## ordered AlAs0.4Sb0.6 in I-4m2, No. 119, +1.5% (001) biaxial strain, out-of-plane dimension fixed
PBE+D3(BJ) results
softest optical mode frequency at q = 0 (negative if unstable): 55.78 cm-1

## GaFeMo in I4mm, No. 107
PET-OMat-S (machine-learned potential) results
softest optical mode frequency at q = 0 (negative if unstable): 175.6 cm-1

## RbCsFCl in P4/mmm, No. 123
PET-MAD-S 1.6 (machine-learned potential) results
softest optical mode frequency at q = 0 (negative if unstable): -78.69 cm-1

## ordered Si0.5Ge0.25Sn0.25 in P3m1, No. 156
SevenNet-0 (machine-learned potential) results
softest optical mode frequency at q = 0 (negative if unstable): 72.33 cm-1